DFT results

When LaMo6O12 in I4/m is calculated with HSE06 hybrid DFT, the volume per atom is 11.1 Å3/atom.
We ran r2SCAN meta-GGA on Co24OsPt23 in Cmmm and found that its volume per atom is 13.4 Å3/atom.
When the (010) surface of Ga9Sb2IO20F4 in C2/m is calculated with r2SCAN+rVV10, the semi-local DFT ionization potential (IP) is 8.30 eV and the electron affinity (semilocal DFT) is 6.90 eV.
When ScAlN2 in Pna2_1 is calculated with r2SCAN+rVV10, the bulk modulus is 165 GPa.